Computed values

[r2SCAN] Ca2LaSbO6 (P21/c): density = 5.18 g/cm³, energy above competing phases = 64 meV/atom, cohesive energy = 5.62 eV/atom
[r²SCAN+rVV10] (10-11)-oriented MgSnCl6 surface (R-3, #148): surface energy = 0.3 J/m2
[G₀W₀@r²SCAN] CsLaCdS3 (Cmcm, #63): least direct gap by G0W0 from r2SCAN = 4.09 eV, excess of the least direct gap over the band gap by G0W0 from r2SCAN = 0.00 eV
[HSE06] NiPdO4 (P2/c, #13): calculated band gap = 1.0 eV
[our DFT code (r²SCAN)] WSe2:Nb (N_Nb = 10^20.46 cm⁻³, T_growth = 1100 °C, anion share = 0.6) (remark: an upper limit): log10 of the compensating charge per cm³ = 12
[VASP (PBEsol with hybrid band edges)] Al-doped 4H-SiC (10^20.5 cm⁻³) grown at 1600 °C with an anion share of 1: log10 of the holes per cm³ = 17.50, acceptor level = 0.354 eV, log10 of the compensating charge per cm³ = 19.33, supersaturation = 0.606 eV
[r2SCAN] ZrAl2C2 (P63/mmc): volume = 13 Å³/atom
[PET-MAD, harmonic (on a structure that the potential relaxed and DFT didn't)] BaPtIn (P4/nmm, #129): lowest optical phonon at Γ (negative if imaginary) by a learned potential = 62 cm⁻¹, highest phonon at Γ without the LO shift by a learned potential = 153 cm⁻¹, lowest phonon among the waves that double the cell (negative if imaginary) by a learned potential = 26 cm⁻¹, most imaginary phonon (negative, or 0 if there is none) by a learned potential = 0 cm⁻¹, top of the phonon spectrum by a learned potential = 161 cm⁻¹, mean phonon frequency by a learned potential = 91 cm⁻¹
[PBEsol] ThRu2SiP (I4mm, #107): energy of formation = -1.1 eV/atom
[PBEsol] TaO(PO4) (P4/nmm): density = 5.82 g/cm³
[our DFT code (r²SCAN)] SnS, doped with 10^17.5 cm⁻³ Li, grown at 450 °C with anion share 1: log10 of the holes per cm³ = 19.92, log10 of the compensating charge per cm³ = 12.23, supersaturation = -0.565 eV
[r2SCAN] Zr2Pt2GaSb (P-4m2, #115), H in an interstitial position (H_i): binding energy of one added H atom = -1.18 eV, volume that one added H atom takes up = 3.3 Å³, change of the cell's net moment with one H atom added = 0.00 μB